r²SCAN+rVV10 gives Ti-doped Pbcn HfO$_{2}$ (6.25 cat.% Ti) (in-plane lattice fixed to the polar phase's (001) plane at -2% biaxial strain, most stable orientation of this phase, one Hf$_{30}$Ti$_{2}$O$_{64}$ special quasirandom structure) (remark: not checked against measurements) a pseudocubic short-axis length of 4.899 angstrom, an intermediate pseudocubic lattice parameter of 5.118 angstrom and a maximum pseudocubic lattice parameter of 5.706 angstrom.

r²SCAN+rVV10 gives Ba-doped antipolar orthorhombic Pbca HfO$_{2}$ with 3.12% Ba on the cation sites and 1.56% charge-compensating O vacancies on the O sites (in-plane lattice fixed to the polar phase's (001) plane at +2% biaxial strain, most stable orientation of this phase, one Hf$_{31}$BaO$_{63}$ special quasirandom structure) (remark: not checked against measurements) a pseudocubic short-axis length of 4.933 angstrom, an intermediate pseudocubic lattice parameter of 5.119 angstrom and a maximum pseudocubic lattice parameter of 5.358 angstrom.

LDA predicts that Al+V co-substituted ZrO$_{2}$ with the tetragonal P42/nmc structure (cation-site fractions: 6.25% Al, 6.25% V) (fully relaxed, single Zr$_{28}$Al$_{2}$V$_{2}$O$_{64}$ SQS) (remark: not checked against measurements; the tetragonal cell is distorted, and is tetragonal only on average) has a pseudocubic short-axis length of 5.019 angstrom, an intermediate pseudocubic lattice parameter of 5.032 angstrom and a maximum pseudocubic lattice parameter of 5.139 angstrom.

LDA gives ZrO$_{2}$:Sr (3.12 cat%) in the monoclinic P21/c phase with compensating V_O on 1.56% of sites (in-plane lattice fixed to the polar phase's (001) plane at -2% biaxial strain, most stable orientation of this phase, one Zr$_{31}$SrO$_{63}$ special quasirandom structure) (remark: not checked against measurements) a pseudocubic short-axis length of 4.921 angstrom, an intermediate pseudocubic lattice parameter of 5.118 angstrom and a maximum pseudocubic lattice parameter of 5.330 angstrom.

r²SCAN+rVV10 predicts that Hf$_{0.5}$Zr$_{0.5}$O$_{2}$ with the monoclinic P21/c crystal structure (in-plane lattice fixed to the polar phase's (001) plane at -3% biaxial strain, most stable orientation of this phase, one Hf$_{16}$Zr$_{16}$O$_{64}$ special quasirandom structure) (remark: not checked against measurements) has a pseudocubic short-axis length of 4.889 angstrom, an intermediate pseudocubic lattice parameter of 5.093 angstrom and a maximum pseudocubic lattice parameter of 5.391 angstrom.

HSE06 gives chromium-doped tetragonal ZrO$_{2}$ (space group P42/nmc) with Cr on 18.8% of its cation sites and compensating vacancies on 4.69% of its O sites (fully relaxed, single Zr$_{26}$Cr$_{6}$O$_{61}$ SQS) (remark: not checked against measurements; the tetragonal cell is distorted, and is tetragonal only on average) a pseudocubic short-axis length of 5.039 angstrom, an intermediate pseudocubic lattice parameter of 5.076 angstrom and a maximum pseudocubic lattice parameter of 5.105 angstrom.

PBEsol gives Si-doped monoclinic ZrO$_{2}$ (P21/c) with 6.25% of cation sites doped and uncompensated O vacancies on 3.12% of O sites (fully relaxed, single Zr$_{30}$Si$_{2}$O$_{62}$ SQS) (remark: not checked against measurements) a pseudocubic short-axis length of 5.146 angstrom, an intermediate pseudocubic lattice parameter of 5.156 angstrom and a maximum pseudocubic lattice parameter of 5.335 angstrom.

r²SCAN+rVV10 gives monoclinic (P21/c) ZrO2 with N on 3.12% of the anion sites and H on 3.12% of the anion sites (Zr$_{32}$O$_{60}$N$_{2}$H$_{2}$ cell at its equilibrium lattice parameters) (remark: not checked against measurements) a pseudocubic short-axis length of 5.145 angstrom, an intermediate pseudocubic lattice parameter of 5.217 angstrom and a maximum pseudocubic lattice parameter of 5.310 angstrom.